Calculated properties

Task: estimate the r²SCAN result for a B-for-C substitution (next to 5 Hf and 1 Mo) in hafnium molybdenum carbide Hf₃MoC₄ [P1̄] (sublattice concentration 1/16).
Answer: ΔE_sub 0.8 eV